Relaxed structures from a DFT study of Ni on Ga's site at the Ga core of the Lomer edge dislocation in GaAs (F-43m)

They can include metastable forms and reference structures, such as a clean host or a free molecule. Learned potentials proposed many of the starting structures, and made any amorphous part.

The defect in the dipole's cell (As280Ga279Ni, charge +2, net moment 1 μB), relaxed in r2SCAN:
560
Lattice="19.9079 -20.1493 -2.0116 19.9108 20.1493 1.9971 0 0 16.0337" pbc="T T T"
Ga 19.948 -18.002 -0.005
As 22.041 -16.56 -0.006
As 18.073 -16.51 -0.005
Ga 24.435 -12.283 -0.009
Ga 20.441 -12.247 -0.007
Ga 16.55 -12.144 -0.005
Ga 12.634 -11.98 -0.004
As 26.511 -10.88 -0.008
As 22.456 -10.812 -0.008
As 10.617 -10.674 -0.003
As 14.642 -10.68 -0.004
As 18.531 -10.749 -0.007
Ga 8.63 -6.668 -0.011
Ga 12.612 -6.689 -0.004
Ga 16.497 -6.55 -0.015
Ga 20.376 -6.479 -0.005
Ga 24.382 -6.468 -0.008
Ga 28.471 -6.376 -0.008
Ga 32.582 -6.377 -0.009
As 10.637 -5.366 0.004
As 6.725 -5.221 0.001
As 14.491 -5.204 -0.012
As 18.361 -5.037 -0.003
As 22.32 -5.026 -0.006
As 26.358 -4.973 -0.008
As 34.694 -4.975 -0.01
As 30.527 -4.853 -0.009
Ga 9.387 -1.202 0.041
Ga 11.812 -1.202 0.041
Ga 5.538 -0.815 0.008
Ga 15.687 -0.82 0.005
Ga 1.534 -0.741 0.003
Ga 19.698 -0.742 -0.003
Ga 23.732 -0.698 -0.006
Ga 37.321 -0.697 -0.011
Ga 27.823 -0.621 -0.008
Ga 33.232 -0.62 -0.01
As 19.55 -19.402 1.999
Ga 18.292 -15.095 1.999
Ga 22.255 -15.136 1.998
As 20.326 -13.667 1.999
As 24.345 -13.734 1.997
As 16.477 -13.518 2
Ga 18.531 -9.354 1.995
Ga 22.46 -9.368 1.997
Ga 26.502 -9.39 1.996
Ga 30.525 -9.397 1.996
Ga 10.616 -9.332 1.999
Ga 14.636 -9.336 1.999
As 8.613 -8.008 1.997
As 12.63 -8.02 2.003
As 16.574 -7.92 1.993
As 20.474 -7.9 1.999
As 24.465 -7.927 1.997
As 28.512 -7.873 1.996
Ga 10.613 -4.03 2.007
Ga 6.828 -3.86 2.007
Ga 14.394 -3.858 2.003
Ga 18.17 -3.625 2.001
Ga 22.138 -3.596 1.998
Ga 26.226 -3.519 1.996
Ga 34.828 -3.52 1.994
Ga 30.528 -3.36 1.995
As 8.785 -2.521 2.009
As 12.44 -2.517 2.011
As 5.11 -2.212 2.007
As 16.117 -2.212 2.004
As 20.054 -2.146 2
As 24.062 -2.116 1.998
As 36.989 -2.117 1.993
As 28.226 -2.022 1.996
As 32.828 -2.022 1.994
Ga 8.178 1.922 2.011
Ga 13.029 1.925 2.015
Ga 4.049 2.104 2.008
Ga 17.177 2.099 2.004
Ga 21.193 2.146 1.999
Ga 25.131 2.205 1.998
Ga 35.923 2.207 1.992
Ga 28.794 2.682 1.995
Ga 32.26 2.683 1.994
As 10.61 3.115 2.006
As 6.238 3.473 2.006
As 14.985 3.461 2.005
As 19.096 3.582 2.001
As 23.07 3.638 1.999
As 26.771 3.933 1.996
As 34.282 3.934 1.994
As 30.527 4.28 1.995
Ga 8.6 7.727 2.005
Ga 12.631 7.725 2.004
Ga 16.697 7.853 1.999
Ga 20.696 7.893 1.999
Ga 24.593 8.006 1.996
Ga 28.511 8.169 1.994
As 10.616 9.247 2.003
As 14.628 9.264 2.002
As 18.68 9.323 1.999
As 22.606 9.391 1.998
As 26.504 9.471 1.996
Ga 24.635 13.582 1.997
Ga 16.761 13.678 2.001
Ga 20.765 13.666 2
As 18.821 15.121 2
As 22.781 15.109 2
Ga 19.948 -18.002 4.003
As 22.041 -16.56 4.002
As 18.073 -16.51 4.003
Ga 24.435 -12.283 4.003
Ga 20.439 -12.244 4.003
Ga 16.55 -12.143 4.004
Ga 12.633 -11.977 4.005
As 26.511 -10.88 4.001
As 22.455 -10.812 4.003
As 10.617 -10.67 4.005
As 14.642 -10.678 4.004
As 18.528 -10.744 4.004
Ga 8.626 -6.674 4.006
Ga 12.604 -6.677 4.004
Ga 16.505 -6.561 4.004
Ga 20.376 -6.477 4.002
Ga 24.383 -6.468 4.001
Ga 28.471 -6.376 4
Ga 32.582 -6.377 3.999
As 10.617 -5.369 4.005
As 6.721 -5.226 4.008
As 14.506 -5.222 4.005
As 18.361 -5.036 4.004
As 22.322 -5.026 4.002
As 26.359 -4.974 4
As 34.693 -4.975 3.999
As 30.527 -4.853 4
Ga 9.389 -1.23 4.007
Ga 11.822 -1.22 4.008
Ga 5.54 -0.817 4.009
Ga 15.682 -0.817 4.006
Ga 1.532 -0.742 4.01
Ga 19.698 -0.742 4.004
Ga 23.733 -0.698 4.002
Ga 37.32 -0.698 3.997
Ga 27.823 -0.621 4
Ga 33.232 -0.62 3.998
As 7.741 0.532 4.008
As 13.48 0.531 4.009
As 3.669 0.699 4.01
As 17.557 0.696 4.005
As 21.59 0.747 4.003
As 25.626 0.818 4.002
As 35.428 0.82 3.997
As 29.284 1.345 3.999
As 31.77 1.346 3.999
Ga 10.612 4.647 4.008
Ga 6.401 4.919 4.008
Ga 14.819 4.913 4.008
Ga 18.882 5.006 4.006
Ga 22.851 5.053 4.003
Ga 26.681 5.305 4
Ga 34.374 5.306 3.998
Ga 30.528 5.578 3.999
As 8.579 6.22 4.008
As 12.647 6.218 4.008
As 16.789 6.403 4.008
As 20.812 6.473 4.005
As 24.667 6.633 4.002
As 28.518 6.839 4
As 32.537 6.839 3.998
Ga 14.64 10.756 4.006
Ga 18.677 10.77 4.006
Ga 22.605 10.785 4.002
Ga 26.514 10.82 3.996
As 16.676 12.217 4.006
As 20.663 12.241 4.004
As 24.56 12.216 4.001
As 12.631 12.275 4.007
Ga 22.969 16.522 4.004
Ga 19.005 16.552 4.005
As 21.087 18.002 4.003
As 19.552 -19.401 6.007
Ga 18.294 -15.096 6.007
Ga 22.259 -15.138 6.007
As 20.328 -13.669 6.007
As 24.35 -13.739 6.008
As 16.478 -13.518 6.008
Ga 18.531 -9.353 6.012
Ga 22.459 -9.367 6.006
Ga 26.503 -9.39 6.005
Ga 30.525 -9.397 6.004
Ga 10.616 -9.332 6.011
Ga 14.636 -9.336 6.008
As 8.611 -8.01 6.014
As 12.63 -8.021 6.005
As 16.574 -7.92 6.015
As 20.474 -7.899 6.007
As 24.465 -7.927 6.006
As 28.512 -7.873 6.005
Ga 10.613 -4.031 6.002
Ga 6.828 -3.861 6.009
Ga 14.394 -3.859 6.007
Ga 18.17 -3.625 6.006
Ga 22.138 -3.596 6.006
Ga 26.226 -3.519 6.005
Ga 34.828 -3.52 6.003
Ga 30.528 -3.36 6.004
As 8.785 -2.521 6.003
As 12.44 -2.518 6.007
As 5.11 -2.212 6.011
As 16.116 -2.212 6.007
As 20.054 -2.146 6.007
As 24.062 -2.116 6.006
As 36.989 -2.117 6.001
As 28.226 -2.022 6.005
As 32.828 -2.022 6.003
Ga 8.178 1.922 6.005
Ga 13.028 1.924 6.002
Ga 4.049 2.104 6.012
Ga 17.177 2.099 6.007
Ga 21.193 2.146 6.007
Ga 25.131 2.205 6.006
Ga 35.923 2.207 6.001
Ga 28.794 2.682 6.004
Ga 32.26 2.683 6.003
As 10.61 3.115 6.009
As 6.237 3.473 6.011
As 14.984 3.46 6.013
As 19.096 3.582 6.01
As 23.07 3.637 6.008
As 26.771 3.934 6.004
As 34.282 3.934 6.002
As 30.527 4.28 6.003
Ga 8.6 7.728 6.011
Ga 12.631 7.726 6.011
Ga 16.698 7.854 6.016
Ga 20.698 7.895 6.01
Ga 24.597 8.011 6.005
Ga 28.511 8.171 6.003
As 10.616 9.247 6.012
As 14.628 9.264 6.012
As 18.68 9.324 6.014
As 22.608 9.394 6.008
As 26.508 9.479 6.004
Ga 24.634 13.584 6.006
Ga 16.76 13.678 6.01
Ga 20.763 13.667 6.008
As 18.819 15.12 6.008
As 22.778 15.108 6.007
Ga 19.955 -18.002 8.011
As 22.05 -16.564 8.012
As 18.077 -16.511 8.012
Ga 24.435 -12.283 8.01
Ga 20.442 -12.246 8.012
Ga 16.55 -12.144 8.012
Ga 12.634 -11.98 8.013
As 26.512 -10.881 8.009
As 22.456 -10.812 8.01
As 10.617 -10.674 8.014
As 14.641 -10.68 8.012
As 18.531 -10.749 8.014
Ga 8.63 -6.671 8.021
Ga 12.612 -6.689 8.012
Ga 16.497 -6.551 8.023
Ga 20.375 -6.478 8.011
Ga 24.382 -6.468 8.01
Ga 28.471 -6.375 8.009
Ga 32.582 -6.376 8.008
As 10.635 -5.37 8.003
As 6.727 -5.221 8.016
As 14.491 -5.205 8.023
As 18.36 -5.036 8.01
As 22.32 -5.026 8.011
As 26.358 -4.973 8.009
As 34.694 -4.975 8.007
As 30.526 -4.853 8.008
Ga 9.387 -1.202 7.972
Ga 11.811 -1.206 7.976
Ga 5.538 -0.815 8.01
Ga 15.686 -0.821 8.007
Ga 1.534 -0.741 8.017
Ga 19.697 -0.742 8.01
Ga 23.732 -0.699 8.01
Ga 37.321 -0.698 8.005
Ga 27.823 -0.621 8.009
Ga 33.232 -0.62 8.007
As 7.734 0.544 8.013
As 13.485 0.528 8.011
As 3.671 0.702 8.017
As 17.557 0.697 8.011
As 21.588 0.746 8.011
As 25.625 0.818 8.011
As 35.429 0.82 8.005
As 29.284 1.345 8.008
As 31.77 1.346 8.007
Ga 10.614 4.655 8.003
Ga 6.408 4.912 8.018
Ga 14.807 4.89 8.023
Ga 18.877 5.001 8.015
Ga 22.849 5.052 8.011
Ga 26.68 5.305 8.008
Ga 34.374 5.306 8.006
Ga 30.527 5.578 8.007
As 8.58 6.221 8.015
As 12.648 6.217 8.015
As 16.78 6.39 8.024
As 20.808 6.47 8.015
As 24.666 6.632 8.008
As 28.517 6.838 8.007
As 32.537 6.839 8.005
Ga 14.639 10.756 8.016
Ga 18.68 10.775 8.016
Ga 22.606 10.787 8.013
Ga 26.513 10.82 8.011
As 16.676 12.218 8.015
As 20.665 12.244 8.013
As 24.562 12.217 8.012
As 12.63 12.275 8.015
Ga 22.969 16.521 8.01
Ga 19.006 16.552 8.013
As 21.087 18.002 8.011
As 19.57 -19.403 10.016
Ga 18.295 -15.096 10.015
Ga 22.261 -15.138 10.015
As 20.33 -13.67 10.015
As 24.35 -13.738 10.014
As 16.479 -13.519 10.016
Ga 18.533 -9.356 10.018
Ga 22.46 -9.368 10.014
Ga 26.503 -9.391 10.014
Ga 30.525 -9.397 10.013
Ga 10.618 -9.337 10.019
Ga 14.636 -9.34 10.017
As 8.608 -8.02 10.017
As 12.63 -8.024 10.017
As 16.575 -7.925 10.02
As 20.474 -7.899 10.015
As 24.465 -7.928 10.014
As 28.512 -7.873 10.013
Ga 10.613 -4.071 10.023
Ga 6.809 -3.868 10.026
Ga 14.362 -3.828 10.024
Ga 18.164 -3.633 10.014
Ga 22.132 -3.597 10.015
Ga 26.223 -3.519 10.013
Ga 34.83 -3.52 10.012
Ga 30.528 -3.361 10.012
As 8.805 -2.544 9.955
As 12.389 -2.449 10.046
As 5.113 -2.203 10.02
As 16.11 -2.207 10.015
As 20.043 -2.146 10.016
As 24.057 -2.116 10.014
As 36.993 -2.116 10.01
As 28.224 -2.022 10.013
As 32.829 -2.022 10.011
Ga 8.218 1.928 10.005
Ga 12.984 1.878 10.016
Ga 4.065 2.105 10.018
Ga 17.164 2.09 10.016
Ga 21.188 2.144 10.015
Ga 25.129 2.205 10.014
Ga 35.926 2.207 10.009
Ga 28.794 2.682 10.012
Ga 32.261 2.682 10.011
As 10.611 3.128 10.011
As 14.96 3.426 10.04
As 6.257 3.463 10.025
As 19.087 3.576 10.02
As 23.066 3.637 10.016
As 26.77 3.933 10.012
As 34.284 3.933 10.01
As 30.527 4.279 10.011
Ga 8.601 7.727 10.019
Ga 12.629 7.725 10.02
Ga 16.699 7.856 10.021
Ga 20.696 7.894 10.018
Ga 24.593 8.006 10.014
Ga 28.511 8.169 10.012
As 10.616 9.248 10.02
As 14.627 9.263 10.02
As 18.68 9.326 10.02
As 22.606 9.392 10.016
As 26.504 9.471 10.012
Ga 24.637 13.584 10.017
Ga 16.761 13.679 10.019
Ga 20.765 13.668 10.017
As 18.821 15.121 10.017
As 22.782 15.109 10.015
Ga 19.955 -18.002 12.02
As 22.051 -16.564 12.017
As 18.077 -16.511 12.019
Ga 24.436 -12.283 12.018
Ga 20.443 -12.247 12.019
Ga 16.551 -12.145 12.021
Ga 12.635 -11.982 12.021
As 26.512 -10.881 12.018
As 18.532 -10.751 12.02
As 22.456 -10.813 12.018
As 10.617 -10.677 12.022
As 14.642 -10.682 12.021
Ga 8.615 -6.689 12.023
Ga 12.617 -6.69 12.021
Ga 16.496 -6.552 12.021
Ga 20.375 -6.479 12.019
Ga 24.382 -6.468 12.018
Ga 28.47 -6.376 12.017
Ga 32.582 -6.377 12.016
As 10.622 -5.39 12.021
As 6.721 -5.227 12.025
As 14.493 -5.199 12.022
As 18.358 -5.036 12.02
As 22.319 -5.026 12.019
As 26.357 -4.973 12.017
As 34.693 -4.975 12.016
As 30.526 -4.853 12.017
Ga 9.326 -1.403 12.022
Ni 11.99 -1.403 12.026
Ga 5.582 -0.831 12.026
Ga 15.656 -0.844 12.023
Ga 1.556 -0.743 12.027
Ga 19.682 -0.747 12.02
Ga 23.725 -0.7 12.018
Ga 37.33 -0.698 12.014
Ga 27.821 -0.621 12.017
Ga 33.235 -0.62 12.015
As 13.372 0.42 12.03
As 7.865 0.532 12.024
As 3.714 0.702 12.026
As 17.529 0.69 12.022
As 21.575 0.745 12.019
As 25.619 0.818 12.019
As 35.436 0.819 12.013
As 29.284 1.345 12.016
As 31.771 1.345 12.015
Ga 10.612 4.652 12.025
Ga 6.409 4.915 12.025
Ga 14.812 4.899 12.024
Ga 18.877 5.002 12.022
Ga 22.848 5.051 12.02
Ga 26.679 5.304 12.016
Ga 34.375 5.305 12.014
Ga 30.528 5.577 12.015
As 8.581 6.221 12.025
As 12.647 6.216 12.024
As 16.783 6.395 12.024
As 20.808 6.47 12.022
As 24.664 6.63 12.018
As 28.517 6.836 12.016
As 32.537 6.837 12.014
Ga 14.638 10.756 12.023
Ga 18.678 10.774 12.023
Ga 22.603 10.784 12.02
Ga 26.508 10.813 12.016
As 16.675 12.218 12.023
As 20.664 12.243 12.021
As 24.559 12.214 12.018
As 12.63 12.275 12.024
Ga 22.97 16.518 12.02
Ga 19.009 16.552 12.022
As 21.094 18.005 12.02
As 19.552 -19.401 14.024
Ga 18.294 -15.096 14.024
Ga 22.26 -15.139 14.023
As 20.33 -13.671 14.022
As 24.35 -13.739 14.02
As 16.479 -13.519 14.025
Ga 18.533 -9.356 14.023
Ga 22.46 -9.368 14.022
Ga 26.503 -9.39 14.022
Ga 30.525 -9.397 14.021
Ga 10.618 -9.338 14.025
Ga 14.636 -9.34 14.024
As 8.609 -8.02 14.029
As 12.631 -8.024 14.026
As 16.575 -7.925 14.021
As 20.474 -7.899 14.024
As 24.465 -7.927 14.022
As 28.512 -7.873 14.021
Ga 10.613 -4.067 14.014
Ga 6.808 -3.868 14.025
Ga 14.364 -3.828 14.018
Ga 18.165 -3.634 14.027
Ga 22.133 -3.597 14.023
Ga 26.223 -3.519 14.021
Ga 34.83 -3.52 14.02
Ga 30.528 -3.36 14.021
As 12.391 -2.446 14.008
As 5.113 -2.203 14.031
As 16.112 -2.207 14.031
As 20.044 -2.145 14.024
As 24.057 -2.116 14.023
As 36.993 -2.116 14.018
As 28.224 -2.022 14.021
As 32.829 -2.022 14.019
Ga 8.219 1.928 14.045
Ga 12.988 1.882 14.036
Ga 4.065 2.105 14.034
Ga 17.165 2.091 14.028
Ga 21.188 2.144 14.024
Ga 25.129 2.205 14.023
Ga 35.926 2.207 14.017
Ga 28.794 2.682 14.02
Ga 32.261 2.682 14.019
As 10.612 3.128 14.038
As 14.961 3.429 14.012
As 6.258 3.463 14.025
As 19.087 3.576 14.024
As 23.066 3.636 14.023
As 26.77 3.932 14.02
As 34.284 3.933 14.018
As 30.527 4.279 14.02
Ga 8.601 7.727 14.03
Ga 12.629 7.725 14.029
Ga 16.699 7.856 14.026
Ga 20.696 7.894 14.025
Ga 24.593 8.006 14.022
Ga 28.51 8.167 14.02
As 10.616 9.247 14.029
As 14.627 9.263 14.027
As 18.68 9.326 14.026
As 22.606 9.391 14.024
As 26.505 9.471 14.021
Ga 24.628 13.579 14.023
Ga 16.76 13.678 14.027
Ga 20.762 13.666 14.025
As 18.82 15.121 14.025
As 22.778 15.109 14.024
As 8.804 -2.543 14.09
As 7.734 0.544 16.037
As 13.486 0.531 16.043
As 3.671 0.703 16.036
As 17.557 0.697 16.033
As 21.588 0.747 16.028
As 25.625 0.818 16.027
As 35.429 0.82 16.021
As 29.284 1.345 16.025
As 31.77 1.346 16.024
Ga 10.614 4.655 16.046
Ga 6.408 4.912 16.032
Ga 14.808 4.892 16.027
Ga 18.877 5.001 16.029
Ga 22.848 5.051 16.028
Ga 26.679 5.304 16.025
Ga 34.375 5.304 16.023
Ga 30.528 5.577 16.024
As 8.58 6.221 16.035
As 12.648 6.217 16.033
As 16.78 6.391 16.025
As 20.808 6.47 16.028
As 24.665 6.63 16.026
As 28.517 6.836 16.024
As 32.537 6.837 16.023
Ga 14.638 10.756 16.031
Ga 18.678 10.773 16.03
Ga 22.603 10.784 16.028
Ga 26.508 10.813 16.026
As 16.675 12.217 16.031
As 20.664 12.243 16.03
As 24.559 12.214 16.027
As 12.63 12.275 16.032
Ga 22.969 16.518 16.028
Ga 19.008 16.552 16.029
As 21.094 18.005 16.028
